1. adsorbed I atom on the Si-terminated Mo<sub>3</sub>Si(110) surface precovered with 17.7 Mo atoms/nm², A = 1.35 nm²: optB88-vdW//rev-vdW-DF2 (remark: the same calculation in rev-vdW-DF2 missed its lab check on clean surfaces) adsorption energy ΔE<sub>ads</sub> (exothermic negative) -4.34 eV, adsorption energy penalty vs. the clean surface (positive = weaker binding) -1.80 eV
2. amorphous In-Ga-Zn oxide (In:Ga:Zn = 1:1:2), In atom (neighbours O at 2.14, 2.16, 2.19, 2.24 and 2.46 Å; H at 1.87 Å; nearest metal Zn at 2.97 Å; 1.87 Å from the defect) at an O vacancy holding one H (charge 0; as H on metal; the missing O was bonded to 3 In and 1 Zn; nearest metals Zn at 1.9 Å, In at 2.0 Å, In at 2.3 Å, In at 2.6 Å and Zn at 3.7 Å): LAK on r2SCAN geometries (remark: not checked against measurements; a learned potential made the glass; it may ionize in a larger cell; the isotropic part lacks core polarization; this form is never the stable one in HSE06) ¹¹⁵In isotropic hyperfine coupling constant 1098 MHz, ¹¹⁵In HFCC (smallest-magnitude principal component) 1065 MHz, middle eigenvalue of the In-115 hyperfine matrix (ordered by magnitude) 1067 MHz, largest-magnitude principal value of the ¹¹⁵In hyperfine tensor 1163 MHz
3. hydroxylated α-cristobalite SiO<sub>2</sub>(101) (single silanols, 4.9 OH/nm²), reaction O-H* + InEt3 → O-InEt2* + C2H6 (first ligand exchange), simulation cell of area 1.63 nm²: RPBE//r2SCAN+rVV10 (remark: r2SCAN+rVV10 missed its lab check on barriers) activation energy E<sub>a</sub> measured from the adsorbed state 0.43 eV, E(TS) − E(separated reactants) 0.78 eV, back-reaction barrier from the surface-bound products 1.70 eV, overall barrier E<sub>b</sub> (biggest climb from any state to a downstream state, up to and including desorption) 0.78 eV
4. amorphous In-Ga oxide (In:Ga = 3:1), O atom (bonded to 4 In at 2.13 to 2.20 Å), defect-free, quenched sample 7: r2SCAN (remark: such values missed their lab check; a learned potential made the glass; the sign means little, as η is near 1) ¹⁷O quadrupole coupling C_Q (eQV_zz/h) 1.16 MHz, η<sub>Q</sub> 0.92
5. uncovered (100) face of Si<sub>0.5</sub>Ge<sub>0.5</sub>, reconstructed into asymmetric dimers with primitive (2×2) periodicity, surface Si atom (bonded to 3 Ge, and to C of the adsorbate; 0.4 Å below the adsorbate-free surface's top heavy atom) beside reacted GaEt3 (split into C4H10Ga (on Ge) and C2H5 (on Si)), areal coverage of 0.82 per square nanometer: HSE06 ΔSCF on r2SCAN+rVV10 geometries (remark: its lab check passed, but had no case like this; one random arrangement of the alloy; other products may be lower) binding energy E<sub>b</sub> of the silicon 2p3/2 level with respect to the vacuum level of the surface without adsorbates (calibrated to one measured line) 104.26 eV, E<sub>B</sub>(Si 2p3/2) − E<sub>B</sub>(substrate Si 2p3/2) 0.04 eV
6. bare rutile GeO2(110), ordered monolayer of the sulfonic acid C18H38O3S (R-SO3H → RSO3* + H*, R = octadecyl, H* on a surface anion), 2.8 molecules per nm², 1 per cell: rev-vdW-DF2 (remark: not checked against measurements; sensitive to the slab's thickness) ΔE<sub>rxn</sub> per molecule (vs uncoated surface + gas, negative if favourable) -3.66 eV, SAM formation energy per area vs the unfunctionalized surface and gas-phase precursor (favorable when negative) -10.3 eV/nm²
7. orthorhombic (Pca2_1) Hf<sub>0.5</sub>Zr<sub>0.5</sub>O<sub>2</sub>(001) ferroelectric capacitor with Pt(111) electrodes at zero bias, thickness = 8 cation planes, ordered alloy configuration, misfit strain applied to the fcc Pt electrodes, abrupt interfaces and a single domain assumed, polarization w.r.t. nonpolar cubic fluorite: r2SCAN+rVV10 (remark: this method missed its lab check; the electrode is strained by up to 5.7%; an electrode reconstructed; includes any change in the interface's bonding) n-type SBH difference between polarization states (away from minus toward the electrode) -0.40 eV, screening length λ<sub>eff</sub> -0.029 angstrom
8. hydroxylated β-Ga2O3(010), with 5.8 terminal OH and 5.8 bridging OH per nm², reaction O-H* + WF6 → O-WF5* + HF (first ligand exchange), 1.37 nm² cell: r2SCAN+rVV10 bond distance of the new W-O bond in the product state 1.79 angstrom
9. cubic BAs (space group No. 216), C<sub>As</sub>–H<sub>i</sub> center, trigonal C_3v center, charge q = -1: r2SCAN (remark: further local modes may be missing) d(H–B) at the defect (64-atom host supercell, 1 k-point) 1.210 angstrom, mean C–B distance over 3 neighbors of the defect C atom in a 64-site cell with one k-point 1.639 angstrom, total spin magnetic moment 1 Bohr magnetons
10. diffusion of the pair of substitutional O and a vacancy on N sites along the Σ5 (310)[001] symmetric tilt grain boundary in rock-salt TiN: RPBE (remark: not checked against measurements) migration energy along [001] 2.89 eV, migration energy along [1-30] 2.44 eV, lowest-direction migration energy relative to bulk -0.57 eV, migration barrier in the easiest direction minus the bulk's, plus the segregation energy -1.47 eV
11. AbbA BccB → AbbA CaaC sliding of GaSe-type Ga<sub>2</sub>SeTe (Se-Ga-Ga-Te from the bottom) on GaSe-type Ga<sub>2</sub>SeTe (Te-Ga-Ga-Se from the bottom), stacking listed bottom to top, anions in uppercase: HSE06-D3(BJ) on r2SCAN+rVV10 geometries (remark: not checked against measurements) change in the electrostatic potential step (top vacuum minus bottom vacuum) 11.6 mV, out-of-plane 2D switchable polarisation (magnitude of ΔP<sub>z</sub>/2) 0.051 pC/m
12. gas-phase ligand exchange AlHCl<sub>2</sub> + AlH<sub>3</sub> → 2 AlH<sub>2</sub>Cl: ωB97M-V//ωB97X-D3(BJ) (remark: not checked against measurements) enthalpy of reaction at 298 K -6.4 kJ mol⁻¹, free enthalpy of reaction Δ<sub>r</sub>G at 100 °C and 1 bar -10.3 kJ mol⁻¹, free enthalpy of reaction Δ<sub>r</sub>G at 200 °C and 1 bar -11.3 kJ mol⁻¹, free enthalpy of reaction Δ<sub>r</sub>G at 300 °C and 1 bar -12.4 kJ mol⁻¹, free enthalpy of reaction Δ<sub>r</sub>G at 400 °C and 1 bar -13.5 kJ mol⁻¹
13. amorphous InGaZnO_x (In/Ga/Zn molar ratio 2/1/3), In atom (with a share of the trapped electrons; neighbours O at 2.13, 2.29, 2.34, 2.56 and 2.57 Å; nearest metal Zn at 2.61 Å; 2.85 Å from the defect) at interstitial H (charge -1; as a hydroxyl; nearest metals Zn at 2.5 Å, Zn at 2.6 Å, Zn at 2.6 Å, Ga at 2.7 Å and In at 2.7 Å): r2SCAN (remark: such values missed their lab check, which had only other elements; a learned potential made the glass; it may ionize in a larger cell; metals trap two of the electrons, and in HSE06 such forms are almost never as stable as charge +1) indium-115 quadrupolar coupling C_Q -312 MHz, η<sub>Q</sub> 0.42
14. Si dangling bond (backed by three O) with added OH near the interface of SiO2 on Si0.5Ge0.5(001) strained to Si, within non-crystalline SiO<sub>2</sub>, 3.2 Å from interface no. 2: HISS (remark: one site in one model; shallow levels aren't counted; a lower structure may be missing) sole stable charge state within the Si<sub>0.5</sub>Ge<sub>0.5</sub> band gap 0.00 e
15. rock-salt MgO, Bi<sub>Mg</sub> defect, defects of charge +3 at 1 × 10²⁰ cm⁻³, no scattering by free electrons or holes: HSE06 (partly with r2SCAN force constants) + T-matrix and Boltzmann transport (remark: the same calculation in r2SCAN missed its lab check on dopants that give free carriers; the defect's scattering is probably a little low) κ<sub>L</sub> (300 K, boundary MFP 20 nm) 14.7 W/m-K, κ<sub>L</sub> (300 K, boundary MFP 100 nm) 21.1 W/m-K, κ<sub>L</sub> (300 K, boundary MFP 1000 nm) 26.4 W/m-K
16. protonolysis reaction W(NH<sub>2</sub>)<sub>2</sub>Br<sub>3</sub>(g) + NH<sub>3</sub>(g) → W(NH<sub>2</sub>)<sub>3</sub>Br<sub>2</sub>(g) + HBr(g): PBE0-D3(BJ)//ωB97X-D3(BJ) (remark: the same calculation in ωB97M-V missed its lab check on transition metals' reaction enthalpies; strong spin-orbit coupling is left out) enthalpy of reaction at 298 K 32.5 kJ mol⁻¹